DFT results

| compound | space group | case | theory | remark | A_dip(⁴⁷Ti) (A∥ = A_iso + 2A_dip) [MHz] |
|---|---|---|---|---|---|
| rutile TiO2 | P42/mnm | vacancy of O, charge +1, spin 1/2, about Cs symmetry, nucleus: Ti with 6 O at 1.91 to 1.99 Å, 3.51 Å from the atom with the most spin | HSE06 hybrid DFT | hardly checked against measurements for such a metal; the defect's images may have set the spin's place; its structure isn't quite that of the measured centre; the orbital term is left out, and may be large | -0.49 |
| bixbyite In2O3 | Ia-3 | O_{i}–Ti_{In} center, charge 0, spin 1/2, on the In site with 6 O at a mean 2.19 Å, about C1 symmetry, nucleus: Ti with 7 O at 1.85 to 2.23 Å, part of the defect, 1.85 Å from the atom with the most spin | DD-PBE0 on HSE06 geometries | transition-metal guests' couplings missed their lab check; this charge is never the stable one; the orbital term is left out, and may be large | -0.12 |